Simulation summary

We ran r2SCAN meta-GGA on beryllium replacing hafnium (BeHf) in monoclinic hafnium oxide (charge 0, atom: O with 1 O at 1.49 Å and 1 Hf at 2.13 Å, 1.9 Å from the defect) (remark: metastable, as the same atoms form a lower defect) and found that its O Bader charge q (ground state) is -0.69 e and its change in O Bader charge relative to the perfect crystal is 0.60 e.